Computed values

| Formula | Symmetry | Case | Functional | Remark | Result |
|---|---|---|---|---|---|
| low quartz (SiO2) | - | aluminum dopant on a silicon site complexed with copper in an interstitial position, charge -1, spin 1/2, about C2 symmetry, nucleus: O with 2 Si at 1.59 to 1.65 Å, 3.54 Å from the atom with the most spin, mean of 2 alike | PBEsol on HSE06 geometries | this charge is never the stable one | ¹⁷O Fermi contact term -11.8 MHz; uniaxial hyperfine constant b of the oxygen-17 nucleus (A∥ = a + 2b) -1.72 MHz; ¹⁷O quadrupole coupling constant -5.22 MHz; spin density integrated over the atom's Voronoi cell 0.013 electrons |
| monoclinic HfO2 | - | nitrogen dopant on an oxygen site complexed with a silicon dopant on a hafnium site, charge 0, spin 1/2, on the O site with 4 Hf at a mean 2.20 Å, about C1 symmetry, nucleus: O with 3 Hf at 2.03 to 2.11 Å, 2.62 Å from the atom with the most spin | r2SCAN on HSE06 geometries | this charge is never the stable one; in a test radical the isotropic part was over 25% off the all-electron value | ¹⁷O Fermi contact term -3.93 MHz; uniaxial hyperfine constant b of the oxygen-17 nucleus (A∥ = a + 2b) -2.29 MHz |
| monoclinic InGaZnO4 | P2/m, #10 | aluminum dopant on a zinc site complexed with a nitrogen dopant on an oxygen site, Ga and Zn ordered in rows, charge +1, spin 1/2, on the O site with 2 Ga and 2 Zn at a mean 2.03 Å, about Cs symmetry, nucleus: O with 1 Al at 1.84 Å and 3 In at 2.22 to 2.23 Å, 2.7 Å from the atom with the most spin | HSE06 | - | ¹⁷O Fermi contact term -10.2 MHz; uniaxial hyperfine constant b of the oxygen-17 nucleus (A∥ = a + 2b) -6.20 MHz; ¹⁷O quadrupole coupling constant 0.23 MHz; EFG asymmetry (Vxx − Vyy)/Vzz 0.46; spin density integrated over the atom's Voronoi cell 0.034 electrons; integrated s spin density inside the atomic PAW sphere 0.001 electrons |
| wurtzite ZnO | P63mc | Se on O's site, charge +1, spin 1/2, about C1 symmetry, nucleus: O with 4 Zn at 1.95 to 1.99 Å, 3.27 Å from the atom with the most spin | DD-PBE0 on HSE06 geometries | - | ¹⁷O Fermi contact term -12.6 MHz; uniaxial hyperfine constant b of the oxygen-17 nucleus (A∥ = a + 2b) -11.1 MHz; ¹⁷O quadrupole coupling constant 0.74 MHz; spin density integrated over the atom's Voronoi cell 0.066 electrons |
| 4H-SiC | - | oxygen in an interstitial position, 4H polytype, charge -1, spin 1/2, about Cs symmetry, nucleus: O with 1 C at 1.41 Å and 2 Si at 1.63 to 2.01 Å, part of the defect, 1.63 Å from the atom with the most spin | PBEsol on HSE06 geometries | this charge is never the stable one; probably depends on the cell's size | ¹⁷O Fermi contact term -38.7 MHz; uniaxial hyperfine constant b of the oxygen-17 nucleus (A∥ = a + 2b) -0.27 MHz; ¹⁷O quadrupole coupling constant -8.27 MHz; spin density integrated over the atom's Voronoi cell 0.010 electrons |
| monoclinic ZrO2 | P21/c, #14 | hydrogen in an interstitial position complexed with hydrogen in an interstitial position, charge +1, spin 1/2, about C1 symmetry, nucleus: O with 4 Zr at 2.14 to 2.29 Å, 2.14 Å from the atom with the most spin | PBEsol on HSE06 geometries | this charge is never the stable one | ¹⁷O Fermi contact term 1.92 MHz; uniaxial hyperfine constant b of the oxygen-17 nucleus (A∥ = a + 2b) -5.19 MHz; ¹⁷O quadrupole coupling constant -0.39 MHz; spin density integrated over the atom's Voronoi cell 0.061 electrons |
| α-Al2O3 | R-3c, #167 | magnesium dopant on an aluminum site, charge +1, spin 1, about C1 symmetry, nucleus: O with 3 Al at 1.84 to 1.92 Å and 1 Mg at 1.96 Å, 4.25 Å from the atom with the most spin | PBEsol on HSE06 geometries | - | ¹⁷O Fermi contact term -3.52 MHz; uniaxial hyperfine constant b of the oxygen-17 nucleus (A∥ = a + 2b) -8.55 MHz; spin density integrated over the atom's Voronoi cell 0.105 electrons |
| cubic In2O3 | - | nitrogen in an interstitial position, charge 0, spin 1/2, about C1 symmetry, nucleus: O with 4 In at 2.14 to 2.25 Å, 2.78 Å from the atom with the most spin | HSE06 | - | ¹⁷O Fermi contact term -6.72 MHz; uniaxial hyperfine constant b of the oxygen-17 nucleus (A∥ = a + 2b) -3.43 MHz; ¹⁷O quadrupole coupling constant 2.21 MHz; EFG asymmetry (Vxx − Vyy)/Vzz 0.34; spin density integrated over the atom's Voronoi cell 0.018 electrons; integrated s spin density inside the atomic PAW sphere 0.001 electrons |
| monoclinic HfZrO4 | Pc, #7 | nitrogen in an interstitial position, polar orthorhombic phase, Hf and Zr in alternate (001) planes, charge +2, spin 1/2, about C1 symmetry, nucleus: O with 1 N at 1.31 Å, 2 Hf at 2.17 to 2.29 Å and 1 Zr at 2.74 Å, 1.31 Å from the atom with the most spin | r2SCAN on HSE06 geometries | in a test radical the isotropic part was over 25% off the all-electron value | ¹⁷O Fermi contact term -26.9 MHz; uniaxial hyperfine constant b of the oxygen-17 nucleus (A∥ = a + 2b) -34.4 MHz |
| hexagonal GeO2 | - | vacant germanium site, charge -1, spin 1/2, about C1 symmetry, nucleus: O with 1 O at 1.45 Å and 1 Ge at 1.81 Å, part of the defect, 2.9 Å from the atom with the most spin | r2SCAN on HSE06 geometries | this charge is never the stable one; in a test radical the isotropic part was over 25% off the all-electron value | ¹⁷O Fermi contact term -2.63 MHz; uniaxial hyperfine constant b of the oxygen-17 nucleus (A∥ = a + 2b) -1.58 MHz |